{"formula": "NiCl2(10-14)", "case": "ligand transfer Cl* + HBr → Br* + HCl, which hands Br to a top Ni atom (originally bonded to 5 Cl), 1.44 nm² cell", "xc": "r2SCAN+rVV10", "length of the newly formed Br-Ni bond in the product [Å]": 2.53}